First-principles data

PrCd2, thin film exposing the (10-10) face, thickness ≈ 9 Å, Li substituted for the outermost Cd by DFT-r2SCAN -> work function 3.38 eV
HfV6Ge6 (P6/mmm, no. 191), (10-11) slab, 3.9-Å-thick slab by r2SCAN+SOC (remark: doubtful: it includes the strain energy of another functional's geometry) -> surface energy 1.73 J/m²
FeBi2O6 (P42/mnm, no. 136) by WC -> density of states within about 0.4 eV of the Fermi level 0.382 states/eV per atom, spin polarisation near the Fermi level -5.14 %, largest spin moment on one atom 1.939 μB
Sc4NiCu3 (P4/mmm, no. 123), (110) slab, 11.2-Å-thick slab by DFT-HSE06 (remark: doubtful: it includes the strain energy of another functional's geometry) -> surface energy 1.34 J/m²
pyrite-type palladium dinitride, substitutional vanadium impurity at the Pd site, 1/16 substitution by PBEsol+SOC (remark: doubtful: the moment doesn't fit the electron count, so bands are partly filled on this k-mesh) -> net spin moment of the cell 2.419 μB, largest spin moment on one atom 2.022 μB, largest orbital moment on one atom, in size 0.033 μB
Zr6TiBi2 (P-62m, no. 189), substitutional Hf impurity at the Zr site (HfZr) (14-fold site), doped with 16.7% hafnium by DFT-r2SCAN -> lattice constant a 7.806 Å, lattice constant c 3.944 Å, mean distance from the doped site to its 2 nearest neighbours 2.720 Å, change in volume per atom -0.448 %
HfTaC2 (R-3m, no. 166), neutral Hf vacancy (VHf), relative to the pure elements, supercell of 28 atoms by DFT (LDA) (remark: doubtful: it includes the strain energy of another functional's geometry) -> defect formation energy 7.09 eV
Hf7Ti5N16 (Pm) by DFT-HSE06 -> theoretical band gap 1.64 eV
Sr2PdAg, thin film exposing the (110) face, roughly 13 angstroms thick by GAM -> work function 2.58 eV
TiMo2 (I4/mmm) by DFT (LDA) -> density of states within about 0.2 eV of the Fermi level 0.792 states/eV per atom, mean Fermi velocity 4.846 10⁵ m/s
In2Ga2Al3N7 (R3m, no. 160), substitutional Sn impurity at the Ga site (SnGa) (site 1 of 2), 1/6 substitution by DFT-PBEsol -> theoretical gap between filled and empty levels 0.000 eV
Ir3Al4 (R-3m, no. 166), (0001) slab, 20.2-Å-thick slab by DFT-r2SCAN -> work function 4.57 eV
SiC2N4 (Pn-3m, no. 224) by DFT-r2SCAN -> theoretical band gap 4.81 eV
NaGaSi (P63/mmc), (11-20) surface, 4.1 Å film by HISS -> theoretical smallest direct gap 1.175 eV
ScGa5Al2N8 (Cm), Sn substituting for Ga (site 5 of 5), 1 in 10 by DFT-HSE06 (remark: doubtful: it includes the strain energy of another functional's geometry) -> substitution energy 3.66 eV
CrN (I4/m), W substituting for Cr, 1 in 12 by optB88-vdW (remark: doubtful: it includes the strain energy of another functional's geometry) -> substitution energy 0.67 eV